First-principles data

Task: estimate the HSE06 + one-dimensional multiphonon theory result for an interstitial N atom in β-Ga₂O₃ (net spin 1 μB at charge 0 and 0 μB at charge -1, in a metastable form at charge 0) (remark: the carrier changes its orbital on the way; the host also self-traps holes; from an extrapolated curve; other routes probably dominate; near or past the s-wave limit, so it only shows fast capture; such values missed their lab check badly, and real capture can be far faster).
Answer: direct MPE hole capture cross section at 300 K (initial charge -1) 3.6e-16 cm², direct MPE hole capture cross section at 150 K (initial charge -1) 2.5e-16 cm², direct MPE hole capture cross section at 450 K (initial charge -1) 7.1e-16 cm², hole trapping coefficient at 300 K via direct multiphonon emission, trap charge state -1 prior to capture 2.2e-09 cm³/s and activation energy of the hole capture cross section near 300 K for charge state -1 0.03 eV

Task: estimate the r2SCAN+rVV10 result for one CO2 molecule in a-SiO₂ (at one cell's bottleneck, in a ring of 8 Si and 8 O atoms, centred 2.31 Å from the nearest atom of the undisturbed glass, closest contact C to O 2.62 Å, at the transition state) (remark: a learned potential made the glass).
Answer: guest harm. vib. freq. (highest, glass fixed) 2420 cm⁻¹, guest harm. vib. freq. (2nd highest, glass fixed) 1360 cm⁻¹, 3rd highest harmonic frequency of the guest (host atoms fixed) 640 cm⁻¹, 4th highest harmonic vibrational wavenumber of the guest in the rigid glass 620 cm⁻¹, 5th highest harmonic vibrational wavenumber of the guest in the rigid glass 260 cm⁻¹ and 6th highest harmonic vibrational wavenumber of the guest in the rigid glass 230 cm⁻¹

Q: What does r2SCAN + defect scattering theory give for a Cu-on-Ni substitution in orthorhombic NiSi (space group No. 62) (remark: not checked against measurements)?
A: The Δρ0,avg/c in the dilute limit is 1.91 μΩ cm per at.%, the dρ_0,a/dc (c → 0) is 1.60 μΩ cm per at.%, the dilute-limit defect resistivity per at.% for current along b is 1.74 μΩ cm per at.% and the residual resistivity increase per at.% of defects along [001], dilute limit is 2.39 μΩ cm per at.%.

Task: estimate the PBEsol result for a single Ru adatom on 1.5% biaxially tensile-strained W(110) (remark: not checked against measurements).
Answer: Ed (hopping, easiest direction) 0.866 eV